## ordered Sc0.5Al0.5N in #156, at 5 GPa
TASK results
hole mass (harmonic mean over directions): 1.984 m_e

## Li4GeCO6 in C2
r2SCAN results
hole mass (harmonic mean over directions): 2.301 m_e

## Rb2Se3 in #36, under uniaxial strain of -1.5% in the [010] direction
RPBE results
hole mass (harmonic mean over directions): 1.454 m_e

## Sn2BiTaO6 in Pmm2
r2SCAN+rVV10 results
remark: doubtful
hole mass (harmonic mean over directions): 0.942 m_e

## NaSr2O6Cl in #225
PBE results
remark: doubtful
hole mass (harmonic mean over directions): 1.491 m_e

## LuGa2AlO6 in #8
PBE results
hole mass (harmonic mean over directions): 0.989 m_e

## PbZnS2 in R3m
LDA results
hole mass (harmonic mean over directions): 0.555 m_e

## Sr2HfSnO6 in P4/mmm
PBEsol results
remark: doubtful
hole mass (harmonic mean over directions): 1.322 m_e

## ordered Al0.5Ga0.5As in #6
PBEsol results
hole mass (harmonic mean over directions): 0.181 m_e

## ordered Ta1.5Nb0.5O5 in #25, under uniaxial strain of +4.5% in the [001] direction
r2SCAN results
hole mass (harmonic mean over directions): 1.855 m_e
energy relative to the unstrained cell: 20.80 meV/atom
uniaxial stress, positive in tension: 10.85 GPa

## PbHgTe2 in #160
r2SCAN+D3(BJ) results
hole mass (harmonic mean over directions): 0.422 m_e

## B1 lithium chloride, at 12 GPa
PBE results
hole mass (harmonic mean over directions): 1.085 m_e

## α-sodium disulfide in #189, under uniaxial strain of -3% in the [1-100] direction
PBE results
hole mass (harmonic mean over directions): 1.044 m_e
energy relative to the unstrained cell: 3.062 meV/atom
uniaxial stress, positive in tension: -1.293 GPa

## SnGe2N4 in #160
PBEsol results
remark: doubtful
hole mass (harmonic mean over directions): 1.152 m_e

## KAlHf2S5O in #38
PBE results
hole mass (harmonic mean over directions): 0.879 m_e

## Li5PS4Cl2 in #38
LAK results
hole mass (harmonic mean over directions): 1.599 m_e

## Sb2Se3 in Pnma, +2.25% biaxial strain in the (100) plane, other dimensions held
PBE+D3(BJ) results
hole mass (harmonic mean over directions): 0.476 m_e
energy relative to the unstrained cell: 7.395 meV/atom
mean in-plane stress, positive in tension: 1.920 GPa

## Bi4PO4I in #12, (010) plane strained biaxially by +2%, remaining dimensions unchanged
PBEsol results
remark: doubtful
hole mass (harmonic mean over directions): 0.519 m_e

## ordered Ge0.5Si0.5O2 in #5, under uniaxial strain of +2.4% in the [100] direction
PBE results
remark: doubtful
hole mass (harmonic mean over directions): 2.012 m_e

## manganese monoxide (MnO) in #166, (0001) biaxial strain, ε = -1.5%
r2SCAN results
hole mass (harmonic mean over directions): 0.834 m_e
largest spin moment on one atom: 4.420 μB
measured: unstrained MnO (NaCl type, rhombohedrally distorted, R-3m): ordered moment 4.7 μB (for Mn)

## LaYScAlO6 in I-4
PBE results
hole mass (harmonic mean over directions): 1.115 m_e

## ordered Si0.5Ge2.5N4 in #6, (001) plane strained biaxially by +1.5%, remaining dimensions unchanged
LDA results
hole mass (harmonic mean over directions): 1.260 m_e

## TaNbO5 in #10
LDA results
remark: doubtful
hole mass (harmonic mean over directions): 5.254 m_e

## Pb3ZrTi2O9 in #6, (010) plane strained biaxially by +1.6%, remaining dimensions unchanged
PBE results
remark: doubtful
hole mass (harmonic mean over directions): 0.657 m_e

## ordered AlAs0.75Sb0.25 in #8
r2SCAN+D4 results
hole mass (harmonic mean over directions): 0.306 m_e

## Pb2TiSnO6 in #25
LDA results
hole mass (harmonic mean over directions): 0.546 m_e

## GeSi3O8 in P2/m, +1% biaxial strain in the (001) plane
PBE results
hole mass (harmonic mean over directions): 1.299 m_e
energy relative to the unstrained cell: 2.464 meV/atom
mean in-plane stress, positive in tension: 4.998 GPa

## ZrTiN2O in #8, at 10 GPa
PBEsol results
hole mass (harmonic mean over directions): 0.844 m_e

## α-gallium(III) oxide in #167, (11-20) plane strained biaxially by -1.5%, remaining dimensions unchanged
PBE results
remark: doubtful
hole mass (harmonic mean over directions): 1.380 m_e
energy relative to the unstrained cell: 7.043 meV/atom

## boron nitride (BN) in #216
TASK results
hole mass (harmonic mean over directions): 0.275 m_e

## B4N3P in Cm, +0.75% biaxial strain in the (001) plane
optB88-vdW results
hole mass (harmonic mean over directions): 0.375 m_e

## Cd3HgS3Se in #6, under uniaxial strain of -1.5% in the [001] direction
PBEsol results
hole mass (harmonic mean over directions): 0.151 m_e
energy relative to the unstrained cell: 0.927 meV/atom
uniaxial stress, positive in tension: -0.677 GPa